Computed values

At the PBEsol ΔSCF on r2SCAN geometries level, S on O's site next to a vacancy of O in β-Ga2O3 in C2/m (charge +2, on the O site with 4 Ga at 1.87 to 2.07 Å and the O site with 3 Ga at 1.84 to 1.94 Å, atom: Ga with 4 O at 1.84 to 2.16 Å and 1 S at 2.23 Å, 2.2 Å from the defect) (remark: such values missed their lab check, which had only other elements) shows a core-level Ga 2p binding-energy shift (relative to the same site in the perfect crystal) of 0.92 eV and a core-level Ga 2p binding-energy shift (relative to the mean over Ga's sites in the perfect crystal) of 0.86 eV.
According to binary-encounter-Bethe (BEB) theory on Hartree-Fock orbitals with an ωB97M-V threshold, gaseous Nb(OH)3 (name: trihydroxoniobium) (remark: not checked against measurements; Hartree-Fock's electronic state may differ from DFT's; a ground state's spin is unsure) has an electron-impact ionization rate coefficient (Maxwellian electrons, kT = 2 eV) of 1.3e-15 m³/s, an electron-impact ionization rate coefficient (Maxwellian electrons, kT = 3 eV) of 5.4e-15 m³/s, an electron-impact ionization rate coefficient (Maxwellian electrons, kT = 5 eV) of 2.1e-14 m³/s and an electron-impact ionization rate coefficient (Maxwellian electrons, kT = 10 eV) of 8.3e-14 m³/s.
According to HSE06 on r2SCAN geometries, an O atom (bonded to 2 Ga and 1 Zn at 1.83 to 1.92 Å) in melt-quenched amorphous InGaZnO4 (quench rate 270 K/ps) (defect-free, quenched sample 8) (remark: such values missed their lab check; a learned potential made the glass) has a quadrupole coupling C_Q of ¹⁷O of 4.77 MHz.
According to harmonic transition-state theory on RPBE//rev-vdW-DF2, CH3C(CH2)OH(ads) → CH3C(CH)OH(ads) + H(ads) on the Ru(0001) surface has a log10 of the forward rate constant in s⁻¹ (200 °C) of 11.2, a log10 of the forward rate constant in s⁻¹ (300 °C) of 11.6, a log10 of the forward rate constant in s⁻¹ (400 °C) of 11.8, a log10 of the backward rate constant in s⁻¹ (300 °C, per site at unit coverages) of 7.4 and a log10 of the reaction probability per collision from the gas (300 °C) of -4.2.